unsupported (-111) nanosheet comprising 6 cationic layers of m-HfO2 (P21/c), bare, doped with 2 Sc for Hf and 1 O vacancy per 44 Å² cell, dopants in the second cation layer
functional: r²SCAN+rVV10
remark: this method missed its lab check
segregation energy from the film's middle (negative if favorable): -0.113 eV per Sc